(110) TiRu$_2$Pt$_2$Al$_3$ surface (P4mm), film thickness 4.4 Å; r2SCAN; mean NN distance 2.523 Å; z$_{max}$ − z$_{min}$ of the slab's atomic positions 2.247 Å; minimum interatomic distance 2.437 Å
FeSi, (110)-oriented film, ~14 Å thick, outermost Fe replaced by Os; PBEsol; mean NN distance 2.351 Å; vertical distance between the top and bottom atoms 12.29 Å; d$_{NN}$ between a substituted site and the rest of the film 2.386 Å